Calculations on the (110) surface of HfZr3NbN5 in I4mm (4.5 Å film) with LDA yield a density of states N(E) averaged over approximately EF ± 0.2 eV of 0.492 states/eV per atom.

Calculations on the (11-20) surface of Mo4GaGeC2 in P-6m2 (4.6 Å film) with HISS yield a density of states N(E) averaged over approximately EF ± 0.2 eV of 0.318 states/eV per atom.

With HISS, we obtain for the TaNb2Mo3(100) surface in Cmm2, orthorhombic (9.6 Å thick film) a density of states N(E) averaged over approximately EF ± 0.2 eV of 0.781 states/eV per atom.

Calculations on the Ta5Mn4Fe(101) surface in P4/mmm, tetragonal (8.9 Å thick film) with PBEsol (remark: doubtful) yield a density of states N(E) averaged over approximately EF ± 0.2 eV of 0.772 states/eV per atom, a spin polarisation near the Fermi level of -13.01 % and a maximum local spin moment of 3.369 μ_B.